MgIn2SeSTe2 (P1), P1 order with 50% unlike pairs by r²SCAN+SOC (remark: doubtful: it includes the strain energy of another functional's geometry) → total energy with respect to the P1 configuration with 67% unlike-atom pairs 15.50 meV per atom
Zn5Te2SSe2 (P1), P1 order with 39% unlike pairs by r2SCAN → total energy with respect to the P1 configuration with 67% unlike-atom pairs 1.493 meV per atom
triclinic Zr3S2Te2Se2 (P1), P1 order with 53% unlike pairs by GAM (remark: doubtful: it includes the strain energy of another functional's geometry) → total energy with respect to the P1 configuration with 67% unlike-atom pairs 0.413 meV per atom
CuAgAl2S3Te (Pm) by HSE06 → total energy with respect to the P1 configuration with 67% unlike-atom pairs 74.37 meV per atom